Simulation summary

We ran PBEsol ΔSCF on r2SCAN+rVV10 geometries on a surface Hf atom (bonded to 4 O, 2 F and H; 1.1 Å below the adsorbate-free surface's top heavy atom) beside intact adsorbed Si2H6 on fluorinated monoclinic HfO2(001) surface with 7.6 bridging F atoms per nm² (adsorption density 0.95 nm⁻²) (remark: its lab check passed, but had no case like this; one of several forms of this termination; the surface is metastable, as it has a lower form; less sure for a transition metal in a compound) and found that its Hf 4f7/2 binding energy shift relative to the substrate peak is 0.09 eV.

We ran r2SCAN on HSE06 geometries on boron at the silicon position paired with nitrogen at the oxygen position (B_Si–N_O) in zircon-type HfSiO4 (charge -1, spin 1/2, about Cs symmetry, nucleus: N with 1 B at 1.55 Å and 2 Hf at 2.18 to 2.24 Å, part of the defect and with the most spin) (remark: in a test radical the isotropic part was over 25% off the all-electron value) and found that its isotropic hyperfine parameter A_iso of ¹⁴N is 49.7 MHz and its axial part b of the ¹⁴N hyperfine interaction (A∥ = a_iso + 2b) is 38.8 MHz.

We ran PBEsol at r2SCAN's lattice on boron at the aluminum position paired with gallium at the aluminum position (B_Al–Ga_Al) in wurtzite AlN (defect charge 0, Cs point symmetry) and found that its mean separation of the defect's boron atom from 4 neighbouring nitrogen atoms is 1.661 Å.

When atomic S on the Ni-terminated δ-Ni2Si(100) surface (axes b < a < c, 1.9 S atoms/nm², most stable site) is calculated with rev-vdW-DF2, the S vib. freq. (fixed host, min. of 3 modes) is 104 cm⁻¹, the wavenumber ν̃ of the second highest of three localised sulfur vibrations in a static lattice is 274 cm⁻¹ and the highest of the three vibrational frequencies of S (host atoms fixed) is 277 cm⁻¹.